First-principles data

The (001) surface of MgB2C2 (Pnnm) (5.5 Å film) was studied in r²SCAN, where its surface energy equals 2.57 J/m².
Within GGA-PBEsol, the (11-20) surface of BaCaIrGa (R3m) (4.3 Å film) is found to have a surface energy of 0.62 J/m².
The (110) surface of pyrite-type GeN2 (Pa-3) (6.6 Å film) was studied in r²SCAN, where its surface energy equals 2.68 J/m².
Within r²SCAN+D3(BJ)-ATM, the VMgN2 (11-20) surface (R-3m) (film thickness 5.8 Å) (remark: doubtful: it includes the strain energy of another functional's geometry) is found to have a surface energy of 2.31 J/m².
Within SevenNet-0 (machine-learned potential), the Co3Ta (100) surface (I4/mmm) (film thickness 3.6 Å) is found to have a surface energy of 2.34 J/m².
the CoLa2Si (11-20) surface (R3m) (film thickness 6.1 Å) was studied in GGA-PBEsol, where its surface energy equals 1.09 J/m².
Within r²SCAN, the Cu2MgBa (10-10) surface (P6_3/mmc) (film thickness 7.8 Å) is found to have a surface energy of 0.92 J/m².
Within LDA, the Ni5Fe (010) surface (Cmmm) (film thickness 5.2 Å) (remark: doubtful: it includes the strain energy of another functional's geometry) is found to have a surface energy of 3.22 J/m².
Within PET-MAD-S 1.6 (machine-learned potential), the Zn3TiSc2 (110) surface (P4/mmm) (film thickness 9.1 Å) is found to have a surface energy of 1.60 J/m².
the Al4Ni3Ru2Ti (110) surface (P4mm) (film thickness 8.4 Å) was studied in HSE12s (remark: doubtful: it includes the strain energy of another functional's geometry), where its surface energy equals 2.11 J/m².
The (11-20) surface of Mg4IrPdIn2 (P-6m2) (9.2 Å film) was studied in r²SCAN, where its surface energy equals 1.03 J/m².
the Mo8Ti (100) surface (C2/m) (film thickness 18.0 Å) was studied in LDA (remark: doubtful: it includes the strain energy of another functional's geometry), where its surface energy equals 3.59 J/m².
the Pt5Fe4Nb (101) surface (P4/mmm) (film thickness 10.8 Å) was studied in HSE (remark: doubtful: it includes the strain energy of another functional's geometry), where its surface energy equals 2.03 J/m².
Within GGA-PBEsol, the GaHf2C (11-20) surface (P6_3/mmc) (film thickness 6.5 Å) is found to have a surface energy of 2.42 J/m².
the Rh3Ir (111) surface (Pm-3m) (film thickness 8.8 Å) was studied in HSE (remark: doubtful: it includes the strain energy of another functional's geometry), where its surface energy equals 2.42 J/m².
Within r²SCAN+D3(BJ)-ATM, the Cu2SiS3 (010) surface (Fdd2) (film thickness 16.5 Å) (remark: doubtful: it includes the strain energy of another functional's geometry) is found to have a surface energy of 0.62 J/m².
the GaPtBa (001) surface (P2_13) (film thickness 10.2 Å) was studied in AM05 (remark: doubtful: it includes the strain energy of another functional's geometry), where its surface energy equals 0.88 J/m².
the NbYN2 (100) surface (Pnma) (film thickness 8.4 Å) was studied in SevenNet-0 (machine-learned potential), where its surface energy equals 1.84 J/m².
the In3MgSr (100) surface (I-4m2) (film thickness 4.7 Å) was studied in GGA-PBEsol, where its surface energy equals 0.72 J/m².
the Au6GeBi2 (0001) surface (P-3m1) (film thickness 11.6 Å) was studied in HSE03 (remark: doubtful: it includes the strain energy of another functional's geometry), where its surface energy equals 0.58 J/m².
the Sr4O3F2 (001) surface (C2/m) (film thickness 15.3 Å) was studied in LDA (remark: doubtful: it includes the strain energy of another functional's geometry), where its surface energy equals 0.38 J/m².
The (010) surface of CuSnBiTe3 (P21/m) (8.5 Å film) was studied in r²SCAN (remark: doubtful: it includes the strain energy of another functional's geometry), where its surface energy equals 0.21 J/m².
Within HSE, the Ga4Cu2YCa (110) surface (Amm2) (film thickness 3.6 Å) (remark: doubtful: it includes the strain energy of another functional's geometry) is found to have a surface energy of 1.04 J/m².
the InCu2Pd8 (100) surface (C2/m) (film thickness 6.6 Å) was studied in PET-OMat-S (machine-learned potential), where its surface energy equals 1.51 J/m².